DFT results

Compound; Case; Method; Remark; Result
Ga in place of one Si atom 4.5 Å below the Si-terminated hexagonal MoSi2(10-11) surface; -; r2SCAN+rVV10 on rescaled rev-vdW-DF2 geometries; the same calculation in rev-vdW-DF2 missed its lab check on pure metals; substitution energy of Ga for Si (Ga referenced to gas-phase GaH3 minus 3/2 H2, Si to solid Si) -1.08 eV
Br in place of one Nb atom in the top plane of the Nb(110) surface; Br relaxes off the site; BEEF-vdW on rescaled rev-vdW-DF2 geometries; "the same calculation in rev-vdW-DF2 missed its lab check on pure metals; metastable, as the impurity lies lower away from the site"; "Br-for-Nb substitutional energy with μ(Br) = E(HBr, gas) − ½E(H2, gas) and μ(Nb) = E(solid Nb) per atom -1.41 eV; energy of segregation from the corresponding site 4.6 Å deep to this site (negative if favorable) -3.27 eV"
(111) face of copper with one oxygen atom incorporated substitutionally in its first atomic layer; O relaxes off the site; r2SCAN+rVV10 on rescaled rev-vdW-DF2 geometries; the same calculation in rev-vdW-DF2 missed its lab check on pure metals; "energy to replace one copper atom with oxygen, using gaseous H2O minus H2 as the source and solid copper as the sink 1.65 eV; energy of segregation from the corresponding site 4.1 Å deep to this site (negative if favorable) -1.01 eV"
single germanium atom substituted into the aluminum lattice 2.4 Å beneath the (111) face; -; r2SCAN+rVV10 on rescaled rev-vdW-DF2 geometries; the same calculation in rev-vdW-DF2 missed its lab check on pure metals; "energy to replace one aluminum atom with germanium using the elemental solids as reservoirs 0.52 eV; energy of segregation from the corresponding site 4.7 Å deep to this site (negative if favorable) -0.04 eV"
Al-terminated Al3Ti(110) slab with W substituted at one Al site 4.0 Å below the surface; -; rev-vdW-DF2; this method missed its lab check on pure metals; energy to replace one aluminum atom with tungsten using the elemental solids as reservoirs 1.11 eV
one oxygen atom incorporated on the silicon sublattice in the outermost plane of the silicon-terminated (10-12) face of TaSi2; O relaxes off the site; rev-vdW-DF2; this method missed its lab check on pure metals; "energy to replace one silicon atom with oxygen, using gaseous H2O minus H2 as the source and solid silicon as the sink -0.43 eV; energy of segregation from the corresponding site 4.2 Å deep to this site (negative if favorable) -3.02 eV"
W-site Ir in amorphous WN; mean over sites; RPBE on r2SCAN geometries; "not checked against measurements; a learned potential made the glass"; substitution energy relative to bulk Ir and bulk W 1.53 eV
Rh in place of one Co atom 0.7 Å below the Si-terminated CoSi2(111) surface; -; RPBE on rescaled rev-vdW-DF2 geometries; "the same calculation in rev-vdW-DF2 missed its lab check on pure metals; the thin clean slab is slightly more stable with its upper planes slid"; "E_f(Rh_Co) vs. solid Rh and FM bulk Co -0.38 eV; energy of segregation from the corresponding site 3.8 Å deep to this site (negative if favorable) -0.33 eV"
As substituting for one Si atom 4.2 Å beneath the Ru/Si-terminated (110) surface of CsCl-type RuSi; -; RPBE on rescaled rev-vdW-DF2 geometries; the same calculation in rev-vdW-DF2 missed its lab check on pure metals; substitution energy of As for Si (As referenced to gas-phase AsH3 minus 3/2 H2, Si to solid Si) 1.10 eV
single titanium atom substituted into the rhodium lattice 2.2 Å beneath the (111) face; -; RPBE on rescaled rev-vdW-DF2 geometries; the same calculation in rev-vdW-DF2 missed its lab check on pure metals; "energy to replace one rhodium atom with titanium using the elemental solids as reservoirs -2.87 eV; energy of segregation from the corresponding site 4.3 Å deep to this site (negative if favorable) -0.55 eV"
one chlorine atom incorporated on the silicon sublattice in the outermost plane of the silicon-terminated (021) face of ZrSi2; axes c < a < b, Cl relaxes off the site; rev-vdW-DF2; this method missed its lab check on pure metals; "Cl-for-Si substitutional energy with μ(Cl) = E(HCl, gas) − ½E(H2, gas) and μ(Si) = E(solid Si) per atom -1.81 eV; energy of segregation from the corresponding site 5.6 Å deep to this site (negative if favorable) -3.72 eV"
I substituting for one Al atom in the first atomic layer of Al-terminated γ-TiAl(110); indices of the four-atom cell; RPBE on rescaled rev-vdW-DF2 geometries; the same calculation in rev-vdW-DF2 missed its lab check on pure metals; "I-for-Al substitutional energy with μ(I) = E(HI, gas) − ½E(H2, gas) and μ(Al) = E(solid Al) per atom -0.28 eV; energy of segregation from the corresponding site 5.5 Å deep to this site (negative if favorable) -3.26 eV"
single chlorine atom substituted into the palladium lattice 2.3 Å beneath the (111) face; -; BEEF-vdW on rescaled rev-vdW-DF2 geometries; the same calculation in rev-vdW-DF2 missed its lab check on pure metals; "Cl-for-Pd substitutional energy with μ(Cl) = E(HCl, gas) − ½E(H2, gas) and μ(Pd) = E(solid Pd) per atom 2.06 eV; energy of segregation from the corresponding site 4.5 Å deep to this site (negative if favorable) 0.02 eV"
single boron atom substituted into the tungsten lattice 1.5 Å beneath the (100) face; B relaxes off the site; RPBE on rescaled rev-vdW-DF2 geometries; the same calculation in rev-vdW-DF2 missed its lab check on pure metals; "substitution energy of B for W (B referenced to gas-phase BH3 minus 3/2 H2, W to solid W) -0.28 eV; energy of segregation from the corresponding site 4.6 Å deep to this site (negative if favorable) -2.39 eV"
substitutional Ge at the Nb site 3.3 Å below the Si-terminated NbSi2(10-12) surface; -; r2SCAN+rVV10 on rescaled rev-vdW-DF2 geometries; "the same calculation in rev-vdW-DF2 missed its lab check on pure metals; metastable, as a structure with a displaced host atom lies lower"; "energy to replace one niobium atom with germanium using the elemental solids as reservoirs 4.34 eV; energy of segregation from the corresponding site 4.1 Å deep to this site (negative if favorable) -0.44 eV"
P in place of one Si atom in the top plane of the Si-terminated MnP-type RhSi(011) surface; axes b < a < c; BEEF-vdW on rescaled rev-vdW-DF2 geometries; the same calculation in rev-vdW-DF2 missed its lab check on pure metals; "substitution energy of P for Si (P referenced to gas-phase PH3 minus 3/2 H2, Si to solid Si) -0.25 eV; energy of segregation from the corresponding site 4.2 Å deep to this site (negative if favorable) -0.26 eV"
Ge_Si in δ-Ni2Si(100) (Ni termination, depth 0.6 Å); axes b < a < c; rev-vdW-DF2; "this method missed its lab check on pure metals; the clean slab may be magnetic"; energy to replace one silicon atom with germanium using the elemental solids as reservoirs 0.20 eV
one cobalt atom replacing a host atom in the outermost atomic plane of the stepped (211) face of iridium; -; BEEF-vdW on rescaled rev-vdW-DF2 geometries; the same calculation in rev-vdW-DF2 missed its lab check on pure metals; "substitution energy relative to bulk Ir and ferromagnetic bulk Co -0.11 eV; energy of segregation from the corresponding site 4.6 Å deep to this site (negative if favorable) -0.27 eV"
Zr-site Mo in amorphous Ru50Zr50; mean over sites; RPBE on r2SCAN geometries; "not checked against measurements; a learned potential made the glass; only 1 site gave a value"; substitution energy relative to bulk Mo and bulk Zr 1.53 eV
Si-terminated PtSi(011) slab with Mg substituted at one Si site 5.1 Å below the surface; axes b < a < c; rev-vdW-DF2; this method missed its lab check on pure metals; energy to replace one silicon atom with magnesium using the elemental solids as reservoirs -0.47 eV
Mo in place of one Ti atom 1.0 Å below the Si-terminated C54-TiSi2(111) surface; axes a < b < c; RPBE on rescaled rev-vdW-DF2 geometries; "the same calculation in rev-vdW-DF2 missed its lab check on pure metals; the clean surface is partly reconstructed"; "energy to replace one titanium atom with molybdenum using the elemental solids as reservoirs 0.26 eV; energy of segregation from the corresponding site 4.7 Å deep to this site (negative if favorable) -0.03 eV"
W-site Cu in amorphous Ta40W35Si25; mean over sites; PBEsol on r2SCAN geometries; "not checked against measurements; a learned potential made the glass; only 2 sites gave a value"; substitution energy relative to bulk Cu and bulk W 0.20 eV
substitutional H at the Si site 0.3 Å below the Ni/Si-terminated NiSi(111) surface; axes b < a < c, H sits at the side of the vacancy, whose formation is included; RPBE on rescaled rev-vdW-DF2 geometries; the same calculation in rev-vdW-DF2 missed its lab check on pure metals; "substitution energy (H taken from gaseous ½ H2, Si returned to solid Si) 0.93 eV; energy of segregation from the corresponding site 4.9 Å deep to this site (negative if favorable) -0.69 eV"
N in place of one Pt atom in the top plane of the Pt(111) surface; N relaxes off the site; RPBE on rescaled rev-vdW-DF2 geometries; "the same calculation in rev-vdW-DF2 missed its lab check on pure metals; metastable, as a structure with a displaced host atom lies lower"; "substitution energy of N for Pt (N referenced to gas-phase NH3 minus 3/2 H2, Pt to solid Pt) 2.48 eV; energy of segregation from the corresponding site 4.6 Å deep to this site (negative if favorable) -0.95 eV"
Si-terminated IrSi(011) slab with Zn substituted at one Si site 4.5 Å below the surface; axes b < a < c; rev-vdW-DF2; this method missed its lab check on pure metals; energy to replace one silicon atom with zinc using the elemental solids as reservoirs 1.66 eV
C-substituted tetragonal WSi2(112) (Si-terminated, one Si → C, site depth 0.5 Å); C relaxes off the site; BEEF-vdW on rescaled rev-vdW-DF2 geometries; the same calculation in rev-vdW-DF2 missed its lab check on pure metals; "ΔE_sub for C replacing Si, with μ(C) = E(CH4, gas) − 2 E(H2, gas) and μ(Si) = E(solid Si) per atom 3.19 eV; energy of segregation from the corresponding site 4.4 Å deep to this site (negative if favorable) -1.45 eV"
substitutional Sn at the Al site 2.1 Å below the Al/Ni-terminated NiAl(110) surface; -; rev-vdW-DF2; this method missed its lab check on pure metals; "formation energy of substitutional Sn on the Al site (relative to bulk solid α-Sn and Al) 1.54 eV; energy of segregation from the corresponding site 4.2 Å deep to this site (negative if favorable) -0.05 eV"
Si-terminated NiSi2(111) slab with Zn substituted at one Si site 1.4 Å below the surface; -; BEEF-vdW on rescaled rev-vdW-DF2 geometries; the same calculation in rev-vdW-DF2 missed its lab check on pure metals; "energy to replace one silicon atom with zinc using the elemental solids as reservoirs 0.16 eV; energy of segregation from the corresponding site 4.6 Å deep to this site (negative if favorable) 0.44 eV"
Nb-site W in amorphous NbN; mean over sites; RPBE on r2SCAN geometries; "not checked against measurements; a learned potential made the glass"; substitution energy relative to bulk W and bulk Nb 1.65 eV
substitutional Zn at the Co site 2.1 Å below the Al/Co-terminated CoAl(110) surface; -; RPBE on rescaled rev-vdW-DF2 geometries; the same calculation in rev-vdW-DF2 missed its lab check on pure metals; "E_f(Zn_Co) vs. solid Zn and FM bulk Co 1.06 eV; energy of segregation from the corresponding site 4.1 Å deep to this site (negative if favorable) -0.59 eV"
N in place of one Ru atom 4.6 Å below the Ru(10-10) surface; N relaxes off the site; RPBE on rescaled rev-vdW-DF2 geometries; the same calculation in rev-vdW-DF2 missed its lab check on pure metals; substitution energy of N for Ru (N referenced to gas-phase NH3 minus 3/2 H2, Ru to solid Ru) 4.31 eV
Al-terminated Al3Ta(110) slab with Ge substituted at one Al site 1.1 Å below the surface; -; BEEF-vdW on rescaled rev-vdW-DF2 geometries; the same calculation in rev-vdW-DF2 missed its lab check on pure metals; "energy to replace one aluminum atom with germanium using the elemental solids as reservoirs 0.30 eV; energy of segregation from the corresponding site 4.0 Å deep to this site (negative if favorable) -0.22 eV"